Computed values

Crystal & System & Functional & Remark & Average electrostatic potential at the top-layer atoms relative to the bottom-layer atoms [mV] \\
\hline
AbBcA BaCcB configuration of double-layer Al2Se3 (α-In2Se3 structure type, outer cations tetrahedral, inner cations octahedral) & stacking sequence read from the bottom up, capital letters denote anions & rev-vdW-DF2 with spin-orbit coupling & not checked against measurements & 23.4 \\